Q: What does r2SCAN+rVV10 give for tetragonal Na2HgO2(001) on a tetragonal BaTiO3(110) substrate?
A: The W_sep is 0.497 J m⁻², the shortest interatomic distance across the interface is 2.20 Å and the interface dipole barrier is -1.31 eV.

Q: What does r2SCAN+rVV10 give for cubic NaBr(100) on a monoclinic Al2O3(100) substrate?
A: The W_sep is 0.272 J m⁻², the shortest interatomic distance across the interface is 3.07 Å and the interface dipole barrier is -0.107 eV.

Task: estimate the r2SCAN+rVV10 result for hexagonal Ti(0001) on a cubic ThO2(111) substrate (remark: this method failed a lab check: work of separation).
Answer: W_sep 1.78 J m⁻²

Q: What does r2SCAN+rVV10 give for rhombohedral MgPdF6(01-12) on a 4H SiC(11-20) substrate?
A: The W_sep is 2.78 J m⁻², the shortest interatomic distance across the interface is 1.59 Å and the interface dipole barrier is 1.91 eV.

Task: estimate the r2SCAN+rVV10 result for Fm-3m Ca(110) on F-43m SiGe(110) (remark: this method failed a lab check: work of separation).
Answer: W_sep 2.72 J m⁻²

Q: What does r2SCAN+rVV10 give for tetragonal ScVO4(100) on a tetragonal HfSiO4(100) substrate?
A: The W_sep is 2.07 J m⁻², the shortest interatomic distance across the interface is 2.10 Å and the interface dipole barrier is -0.175 eV.

Q: What does r2SCAN+rVV10 give for cubic Li3NbO4(100) on an orthorhombic PdSe2(001) substrate?
A: The W_sep is 0.435 J m⁻², the shortest interatomic distance across the interface is 2.74 Å and the interface dipole barrier is -0.103 eV.

Task: estimate the r2SCAN+rVV10 result for cubic NaI(100) on a hexagonal Ba4Ta2O9(10-12) substrate.
Answer: W_sep 0.524 J m⁻², shortest interatomic distance across the interface 2.19 Å and interface dipole barrier 0.387 eV

Q: What does r2SCAN+rVV10 give for cubic Rh(100) on an orthorhombic TiSi(001) substrate?
A: The W_sep is 4.57 J m⁻², the shortest interatomic distance across the interface is 2.26 Å and the contact potential difference Φ(Rh) − Φ(TiSi) is 1.21 eV.

Task: estimate the r2SCAN+rVV10 result for cubic Al(111) on a rhombohedral ZrCl2(0001) substrate (remark: this method failed a lab check: work of separation).
Answer: W_sep 0.291 J m⁻²

Task: estimate the r2SCAN+rVV10 result for cubic GaAs(110) on a cubic CrN(100) substrate.
Answer: W_sep 0.720 J m⁻², shortest interatomic distance across the interface 2.54 Å and interface dipole barrier 0.543 eV

Task: estimate the r2SCAN+rVV10 result for F-43m ZnSe(100) on I-42m Cu2CdGeSe4(001).
Answer: W_sep 0.999 J m⁻², shortest interatomic distance across the interface 2.38 Å and interface dipole barrier 0.627 eV

Q: What does r2SCAN+rVV10 give for hexagonal Co(0001) on a trigonal MgO2H2(0001) substrate (remark: this method failed a lab check: work of separation)?
A: The W_sep is 0.425 J m⁻².

Q: What does r2SCAN+rVV10 give for cubic Rh(110) on an orthorhombic AlGaN2(100) [wurtzite (11-20)] substrate, fit 2 (remark: this method failed a lab check: work of separation)?
A: The W_sep is 2.50 J m⁻².

Task: estimate the r2SCAN+rVV10 result for cubic ZnS(110) on an orthorhombic CaSnO3(100) substrate, fit 2.
Answer: W_sep 1.24 J m⁻², shortest interatomic distance across the interface 2.01 Å and interface dipole barrier 0.823 eV

Task: estimate the r2SCAN+rVV10 result for P-6m2 WC(10-10) on Pnma NiSi(111).
Answer: W_sep 3.72 J m⁻², shortest interatomic distance across the interface 1.85 Å and contact potential difference Φ(WC) − Φ(NiSi) 0.914 eV